bare Ag(111), ordered monolayer of the alcohol C4H10O (R-OH → RO* + ½ H2, R = butyl); r2SCAN+rVV10 on rev-vdW-DF2 geometries (remark: not checked against measurements; a small difference, which magnifies errors); incremental reaction energy per added molecule (3.97 → 4.63 nm⁻², negative if exothermic) -0.2 eV; incremental reaction energy per added molecule (4.63 → 5.56 nm⁻², negative if exothermic) 0.0 eV